At the transition-state theory on optB88-vdW//r2SCAN+rVV10 (no better than guessing on published processes) level, the initial uptake of bis(cyclopentadienyl)dimethylhafnium with no inhibitor on bare Cu(111) versus amorphous Al2O3 with 7.2 OH per nm² (precursor at 10 Pa) (remark: r2SCAN+rVV10 missed its lab check on sticking probabilities; first steps on ideal surfaces, not a film's selectivity; one patch of a glass that a learned potential made; the limits are for a further step that takes 1 s or no time; the slab has a lower form; this approach missed its lab check on selectivity; uptake on Cu(111) may be too high) shows a minimum log10 ratio of the uptake rate on Cu(111) to that on Al2O3 at 150 °C of -9.4, a minimum log10 ratio of the uptake rate on Cu(111) to that on Al2O3 at 250 °C of -8.5, a minimum log10 ratio of the uptake rate on Cu(111) to that on Al2O3 at 350 °C of -7.5, a log10(uptake rate on Cu(111) / uptake rate on Al2O3) at 150 °C, upper limit of -5.5, a log10(uptake rate on Cu(111) / uptake rate on Al2O3) at 250 °C, upper limit of -5.6 and a log10(uptake rate on Cu(111) / uptake rate on Al2O3) at 350 °C, upper limit of -5.3.